Task: estimate the DFT (r2SCAN) result for In9Ga2Bi (P4/mmm).
Answer: orbital-resolved DOS at EF for In 5s (eV⁻¹ per In atom) 0.13, orbital-resolved DOS at EF for In 5p (eV⁻¹ per In atom) 0.29, orbital-resolved DOS at EF for Ga 4s (eV⁻¹ per Ga atom) 0.11, orbital-resolved DOS at EF for Ga 4p (eV⁻¹ per Ga atom) 0.36, orbital-resolved DOS at EF for Bi 6s (eV⁻¹ per Bi atom) 0.052 and orbital-resolved DOS at EF for Bi 6p (eV⁻¹ per Bi atom) 0.54